DFT (LDA) predicts that Hf2TeSeH2Br2 (space group Pm, no. 6) has a calculated E_g^dir of 1.702 eV.

DFT-HSE06 predicts that KMgCuTe2 (space group P2/c) has a calculated E_g^dir of 2.839 eV.

HSE12s gives SiSn (space group P4122, no. 91) (shear strain of +3.6% between the [100] and [001] directions) a calculated E_g^dir of 0.233 eV.

GW (G0W0@HSE06) predicts that CaSe (space group P63/mmc, no. 194) has a calculated E_g^dir of 3.468 eV. Experimentally, CaSe (NaCl type, Fm-3m) has a smallest direct gap of 4.9 eV (single crystal, 2 K, direct gap at X point).

DD-PBE0 gives CTe2 (space group Pbcn, no. 60) (under biaxial strain of +1.2% in the (001) plane) a calculated E_g^dir of 1.979 eV.

HSEsol gives W2Mo2Se3Te5 (space group P3m1, no. 156) a calculated E_g^dir of 1.153 eV.

TASK gives W3S2Se2Te2 (space group P3m1) (-2% biaxial strain in the (0001) plane) (remark: doubtful: the gap is so narrow that the bands may be crossed or inverted) a calculated E_g^dir of 0.343 eV.

DFT-r2SCAN gives AlB2N2P (space group P3m1, no. 156) a calculated E_g^dir of 1.525 eV.

r2SCANh predicts that Cd6S2SeTe3 (space group P3m1, no. 156) has a calculated E_g^dir of 1.041 eV.

DFT (LDA) predicts that CdS (space group P63mc, no. 186) has a calculated E_g^dir of 0.896 eV. Experimentally, CdS (sphalerite, F-43m) has a band gap of 2.42 eV (298 K).

r2SCAN+rVV10 gives In7GaSe5S3 (space group P3m1, no. 156) (pressure: 1.5 GPa) a calculated E_g^dir of 0.793 eV.

DFT-PBEsol gives K6ZnCdH10 (space group I-42m) a calculated E_g^dir of 3.485 eV.

DFT-r2SCAN predicts that InGa2AlAs4 (space group Pm, no. 6) (+1.5% uniaxial strain parallel to [100]) has a calculated E_g^dir of 0.533 eV.

DFT-HSE06 gives MgHg3S4 (space group R3m, no. 160) (under biaxial strain of +3% in the (11-20) plane) a calculated E_g^dir of 0.762 eV.

HSE06+D3 predicts that AgTlBr2Cl2 (space group Cm, no. 8) has a calculated E_g^dir of 2.075 eV.

DFT (LDA) predicts that Ba4Zr3S10 (space group I4/mmm) has a calculated E_g^dir of 0.642 eV.

PBE0@PBE predicts that InF3 (space group R-3c) (-3% biaxial strain in the (0001) plane) has a calculated E_g^dir of 7.190 eV. When unstrained InF3 (R-3c) is measured, the band gap is 8.2 eV.

HSE06+D3 predicts that C6H8N2O2 (space group P21/c, no. 14) (under biaxial strain of +2% in the (010) plane) has a calculated E_g^dir of 3.386 eV, an energy relative to the unstrained structure of 0.356 meV atom⁻¹ and a half-trace of the in-plane stress tensor (compression negative) of 0.581 GPa.

evGW@r2SCAN predicts that Ag3GeF7 (space group R3m, no. 160) has a calculated E_g^dir of 4.424 eV.

DFT-HSE06 gives GeC2N2Se2 (space group P-1, no. 2) a calculated E_g^dir of 2.707 eV.

HSE06+D3 gives C18H4F4N4S4 (space group P-1, no. 2) (pressure: 1.5 GPa) a calculated E_g^dir of 2.227 eV and a directionally averaged hole effective mass (harmonic mean) of 1.573 m_0.

HSE06+D3(BJ) gives C56H62Sn2 (space group P-1, no. 2) a calculated E_g^dir of 1.845 eV.

SOGGA11-X predicts that Ag2AlGaSTe3 (space group P1) has a calculated E_g^dir of 3.430 eV.

DFT-HSE06 predicts that Na2HI (space group P4/mmm, no. 123) has a calculated E_g^dir of 3.934 eV and an optical transition energy (median) of 7.692 eV.